Calculated properties

Task: estimate the ωB97M-V//ωB97X-D3(BJ) result for gaseous AuCl(PMe3) (name: chloro(trimethylphosphine)gold) (remark: the ion is at best metastable).
Answer: Au 6s AO contribution to the excess-electron MO (fragmented anion) 66 %, Cl 3p AO contribution to the excess-electron MO (fragmented anion) 17 %, portion of the attached electron's MO in the fragmented anion not spanned by the occupied free-atom shells 10 % and ⟨r²⟩^(1/2) of the extra electron's orbital in the dissociated anion 2.1 Å